Calculated properties

In$_2$Pb$_3$S$_3$Te$_3$ (R3m) | HSE06 (remark: doubtful: it includes the strain energy of another functional's geometry) | E$_f$: -0.39 eV per atom
PtNi$_3$S$_6$ (R3) | r2SCAN+rVV10 | average volume per atom: 15.3 Å^3/atom